DFT results

DFT (PBEsol) gives the MoW₂Nb₂(1 1 0) surface in Fmm2 (thickness t = 6.5 Å) a mean density of states in a window of roughly ±0.2 eV centred on E_F of 1.034 states/eV per atom.
HSE12s predicts that the PdCs₂S₂(0 1 0) surface in Immm (thickness t = 18.4 Å) has a calculated smallest direct gap of 1.878 eV.